Within r²SCAN, Rh2Os2Li (R-3m) is found to have a volume of 13.9 Å³ per atom.

GaCsO2 (I-42d) (gap: HSE06, wavelength: 589, thickness: 500) was studied in r²SCAN with independent particles and HSE06's gap, where absorption reaches 1 per μm, where its photon energy at which absorption reaches 1 per μm equals 5.10 eV.

Within r²SCAN, Re2NdSi2 (Imma) (remark: 4f levels left out) is found to have a theoretical band gap of 0.00 eV.

Within r²SCAN, antiperovskite InLu3N is found to have a phonon-limited resistivity at 300 K along the best direction in r2SCAN of 22.89 μΩ cm.

InAgGeSe4 (I-4) was studied in HSE06 with spin-orbit coupling, where its excess of the least direct gap over the band gap by HSE06 with spin-orbit coupling equals 0.00 eV and its narrowing of HSE06's band gap by spin-orbit coupling equals 0.12 eV.

Within r²SCAN+rVV10, LuHCl (R-3m) is found to have a ratio of the second-greatest to the greatest of the three principal plasma energies of 1.

Cu3Ga3Se4Br4 (P-4) was studied in r²SCAN, where its formation energy equals -0.66 eV per atom.

HfSb2S5 (C2/m) was studied in r²SCAN+rVV10, where its volume equals 23.7 Å³ per atom.

NiKAs (P4/nmm) was studied in r²SCAN+rVV10, where its magnetic moment equals 0.00 μB per atom.

CdPdY2 (Fm-3m) was studied in PBEsol, where its formation energy equals -0.57 eV per atom.

PdLi2H3 (Immm) was studied in r²SCAN, where its formation energy equals -0.40 eV per atom.

Within r²SCAN, KGeSiH (C2/m) is found to have a density of 2.81 g/cm³, an energy above competing phases of 12 meV/atom and a cohesive energy of 3.11 eV/atom.